Simulation summary

scandium sesquitelluride (C2/m) | r2SCAN+rVV10 | shear modulus μ: 26 GPa | Young modulus: 66 GPa
ClCu$_{5}$O$_{4}$ (P2$_{1}$/m) | r2SCAN+U+rVV10 | shear modulus μ: 21 GPa | Young modulus: 58 GPa